DFT results

With OFR2, we obtain for L21 ThAu2In (remark: doubtful: it includes the strain energy of another functional's geometry) a formation enthalpy of -0.67 eV per atom.
Calculations on the (11-20) surface of MgLaNi2P2 (space group P-3m1) (7.9 Å film) with r2SCAN+rVV10 yield a specific surface energy of 1.39 J m⁻².
With PET-OMat-S (machine-learned potential), we obtain for In3GaAl2N3AsP2 (space group P1) a formation enthalpy of -0.17 eV per atom.
Calculations on nitrogen at the oxygen position (N_O) (site 3 of 3) in Na3InP2O8 (space group No. 12) (on 1 of 24 sublattice sites) with LDA (remark: doubtful: it includes the strain energy of another functional's geometry) yield a substitution energy of 4.95 eV.